First-principles data

MgO, vanadium substituting for Mg, charge +1, spin 1, about D4h symmetry, nucleus: Mg with 6 O at 2.08 to 2.13 Å, 3.0 Å from the atom with the most spin, mean of 8 alike by HSE06 hybrid DFT (remark: the isotropic part lacks core polarization) -> isotropic ²⁵Mg hyperfine coupling a -0.42 MHz, axial ²⁵Mg hyperfine coupling b (A∥ = a + 2b) -0.17 MHz